DFT results

compound & symmetry & method & result \\
\hline
V$_4$AlSn & P4/mmm & r2SCAN & volume 15 Å^3/atom \\
γ-aluminum hydride & - & r2SCAN & average Al Bader charge 2.37 e; average H Bader charge -0.79 e \\